First-principles data

According to LAK on r2SCAN geometries, an In atom (bonded to 5 O; 3.30 Å from the defect) at an O vacancy holding two H (charge +2; as one H on metal and a hydroxyl; the missing O was bonded to 1 In and 2 Zn; nearest metals Zn at 1.7 Å, In at 2.1 Å, Zn at 2.5 Å, In at 3.4 Å and In at 3.5 Å) in non-crystalline In-Zn oxide of metal composition In:Zn = 2:1 (remark: such values missed their lab check, which had only other elements; a learned potential made the glass) has an indium-115 quadrupolar coupling C_Q of 180 MHz.

According to r2SCAN on PBEsol geometries, randomly placed Br atoms on Mo sites in Mo [Im-3m] (3.0 per 100 lattice sites) has an estimated relative weight of Mo states in the Fermi-level PDOS of 99 % and an estimated relative weight of Br states in the Fermi-level PDOS of 1 %.

According to RPBE, silicon substituting for cobalt at the B20 CoSi(001)–O-terminated α-quartz SiO2(0001) coincidence interface (one antisite atom per 1.54 nm², matched at 8:7 surface cells, rotated by 0°, SiO2 strained by 2.9% and 1.8%) (remark: not checked against measurements; an idealized interface, with no sites tried inside the SiO2; the partner has distorted; the host has moments that may be an artifact; the interface was relaxed in a higher electronic state) has a segregation energy at the most stable site, relative to a substitutional site in bulk CoSi (negative = favorable segregation) of -3.12 eV.

At the r2SCAN on HSE06 geometries level, a Sn substitutional adjacent to a single vacancy in diamond (carbon) (charge -1, spin 1/2, about C2h symmetry, nucleus: C with 4 C at 1.54 to 1.55 Å, 2.41 Å from the atom with the most spin, mean of 4 alike) shows a Voronoi spin population of the atom of 0.014 electrons.

At the PBEsol on HSE06 geometries level, Sb on N's site in wurtzite AlN [P63mc] (charge -1, spin 1/2, about Cs symmetry, nucleus: Sb with 4 Al at 2.36 to 2.41 Å, part of the defect, 2.41 Å from the atom with the most spin) shows a Voronoi spin population of the atom of 0.000 electrons.

At the r2SCAN meta-GGA level, interstitial N in TiSi2 [Cmcm] (under 1 bar of N2, if no compound forms) (remark: not checked against measurements) shows a log10 of the nitrogen solubility (atoms per host atom) at 100 °C of -20.3, a log10 of the nitrogen solubility (atoms per host atom) at 400 °C of -13.5 and a log10 of the nitrogen solubility (atoms per host atom) at 800 °C of -10.3.

At the ωB97M-V//r2SCAN+rVV10 level, N2 adsorbed on H-terminated 4H-SiC(0001), with one H on each top Si atom (coverage 1.02 per nm², intact) (remark: not checked against measurements) shows an adsorption energy, negative when adsorption is favourable of -0.08 eV.

At the r2SCAN molecular dynamics level, one impact of a neutral 50 eV Ar atom on bare Si(111), with adatoms and rest atoms (2×2) (incident along the normal, on a line that passes 1.28 Å from Si 1.3 Å below the top and 1.35 Å from Si 1.8 Å below the top, slab at 0 K, depths below the host's highest atom, negative above it) (remark: one trajectory, not a mean) shows a projectile's kinetic energy 0.8 fs into the simulation of 50.03 eV, a projectile's kinetic energy 5 fs into the simulation of 49.91 eV, a projectile's kinetic energy 9.2 fs into the simulation of 49.20 eV, a projectile's kinetic energy 13.5 fs into the simulation of 46.63 eV, a projectile's kinetic energy 17.9 fs into the simulation of 38.93 eV and a projectile's kinetic energy 20.9 fs into the simulation of 32.05 eV.